According to r2SCAN meta-GGA, monoclinic Ge4Ni2Zr3 in C2/m, no. 12 has an electrons per atom (filled shells, Zr 4d) of 3.2, a band centre from the Fermi level (filled shells, Zr 4d) of -2.65 eV, an electrons per atom (filled shells, Ni 3d) of 8.9, a band centre from the Fermi level (filled shells, Ni 3d) of -2.41 eV, an electrons per atom (filled shells, Ge 4s) of 1.3 and a band centre from the Fermi level (filled shells, Ge 4s) of -9.68 eV. At the r2SCAN+rVV10 level, monoclinic CrK3S3 in C2/m, no. 12 shows an electrons per atom (filled shells, K 3p) of 6.0, a band centre from the valence band top (filled shells, K 3p) of -14.29 eV, an electrons per atom (filled shells, Cr 3d) of 4.8, a band centre from the valence band top (filled shells, Cr 3d) of -2.50 eV, an electrons per atom (filled shells, S 3p) of 5.1 and a band centre from the valence band top (filled shells, S 3p) of -2.72 eV. At the r2SCAN meta-GGA level, trigonal Al6Cu3Rh in P3m1, no. 156 shows an electrons per atom (filled shells, Rh 4d) of 8.6, a band centre from the Fermi level (filled shells, Rh 4d) of -3.69 eV, an electrons per atom (filled shells, Cu 3d) of 9.7, a band centre from the Fermi level (filled shells, Cu 3d) of -4.47 eV, an electrons per atom (filled shells, Al 3p) of 2.3 and a band centre from the Fermi level (filled shells, Al 3p) of -4.16 eV. According to r2SCAN meta-GGA, monoclinic Ba3Cu2Ga3 in C2/m, no. 12 has an electrons per atom (filled shells, Ga 4p) of 2.8 and a band centre from the Fermi level (filled shells, Ga 4p) of -1.43 eV. According to r2SCAN+rVV10, tetragonal Ac2INO in I-4m2, no. 119 has an electrons per atom (filled shells, Ac 6d) of 1.4, a band centre from the valence band top (filled shells, Ac 6d) of -2.77 eV, an electrons per atom (filled shells, Ac 5f) of 0.4, a band centre from the valence band top (filled shells, Ac 5f) of -2.37 eV, an electrons per atom (filled shells, O 2p) of 4.6 and a band centre from the valence band top (filled shells, O 2p) of -3.30 eV. At the r2SCAN+rVV10 level, orthorhombic PuCl4 (plutonium tetrachloride) in Cmmm, no. 65 shows an electrons per atom (filled shells, Pu 6d) of 2.1, an electrons per atom (filled shells, Pu 5f) of 5.0, a band centre from the valence band top (filled shells, Pu 5f) of -1.12 eV, an electrons per atom (filled shells, Cl 3p) of 5.2 and a band centre from the valence band top (filled shells, Cl 3p) of -2.03 eV. At the r2SCAN meta-GGA level, orthorhombic AlBaN5O3Si4 in Cmc21, no. 36 shows an electrons per atom (filled shells, O 2p) of 5.2, a band centre from the valence band top (filled shells, O 2p) of -4.16 eV, an electrons per atom (filled shells, N 2p) of 4.6 and a band centre from the valence band top (filled shells, N 2p) of -3.70 eV. According to r2SCAN+rVV10, RbAgZnTe2 in Cmme has an electrons per atom (filled shells, Te 5s) of 1.9, a band centre from the valence band top (filled shells, Te 5s) of -10.70 eV, an electrons per atom (filled shells, Te 5p) of 5.0 and a band centre from the valence band top (filled shells, Te 5p) of -1.96 eV.